C15 NbCo2, -3.6% uniaxial strain along [111] by DFT (LDA) (remark: doubtful: the average over energy may be far from the value at the Fermi level itself, and can even change the other way) -> density of electronic states g(E) within roughly 0.2 eV on either side of the Fermi level 1.566 states/eV per atom
trigonal Y3Zn2Ga (P-3m1), +1.6% biaxial strain in the (0001) plane by rMS-RPBEl -> density of electronic states g(E) within roughly 0.2 eV on either side of the Fermi level 0.817 states/eV per atom
Sr3Ga (P4/mmm) by DFT (PBEsol) -> density of electronic states g(E) within roughly 0.2 eV on either side of the Fermi level 0.953 states/eV per atom, Fermi velocity averaged over the Fermi surface 3.061 10⁵ m/s
Nb2As2P (Cm) by hybrid DFT (HSE06) -> density of electronic states g(E) within roughly 0.2 eV on either side of the Fermi level 0.440 states/eV per atom
trigonal PdCo2PtSn2 (P3m1) by DFT (PBEsol) -> density of electronic states g(E) within roughly 0.2 eV on either side of the Fermi level 0.723 states/eV per atom, spin polarization near the Fermi level -27.68 %, Voigt–Reuss–Hill shear modulus 32.30 GPa, Young's modulus E in the Hill approximation 90.97 GPa, elastic modulus C11 244.9 GPa, elastic modulus C12 166.4 GPa
tetragonal V7Ru (I4/mmm), -4.5% uniaxial strain along [001], other dimensions held by DFT (r2SCAN) -> density of electronic states g(E) within roughly 0.2 eV on either side of the Fermi level 0.936 states/eV per atom, ΔE vs. the undeformed cell 29.38 meV per atom, σ_uniaxial (tensile > 0) -17.04 GPa
rhombohedral TiAlO3 (R-3), +1.5% biaxial strain in the (0001) plane, other dimensions held by mBEEF -> density of electronic states g(E) within roughly 0.2 eV on either side of the Fermi level 0.406 states/eV per atom, spin polarization near the Fermi level 100 %, largest single-site spin moment (m_max) 0.925 μ_B
Ca2Ni4AgSb3 (P-4m2) by DFT (PBEsol) -> density of electronic states g(E) within roughly 0.2 eV on either side of the Fermi level 0.536 states/eV per atom
tetragonal CrCu2 (I4/mmm) by optB88-vdW (remark: not the ground state; doubtful) -> density of electronic states g(E) within roughly 0.2 eV on either side of the Fermi level 0.871 states/eV per atom, Fermi velocity averaged over the Fermi surface 3.348 10⁵ m/s
tetragonal Co3Sn2 (P4/mmm), on the lattice of Co3Ga2 by DFT (r2SCAN) (remark: doubtful) -> density of electronic states g(E) within roughly 0.2 eV on either side of the Fermi level 0.620 states/eV per atom, spin polarization near the Fermi level -46.50 %
ε-Fe2N-type W2C by TPSS -> density of electronic states g(E) within roughly 0.2 eV on either side of the Fermi level 0.578 states/eV per atom
monoclinic La2IrGe (P21/m) by rMS-RPBEl -> density of electronic states g(E) within roughly 0.2 eV on either side of the Fermi level 0.833 states/eV per atom